{"compound": "rhombohedral NaBiS2(11-20) slab", "space_group": "No. 166", "system": "thickness t = 4.1 Å", "method": "DFT-PBE", "E_surf [J m-2]": 0.2}